Computed values

- cobalt silicide (Co₃Si) (P6₃/mmc, no. 194), silicon-site gallium, 1 out of 6: r²SCAN-L (remark: doubtful: the cells may be in different spin or electronic states, so their differences needn't come from the stated change) substitution energy 0.4 eV
- ZrS2I2, Br substituting for I in a sheet, 1 in 12: r²SCAN+D3(BJ) (remark: doubtful: it includes the strain energy of another functional's geometry) substitution energy -0.5 eV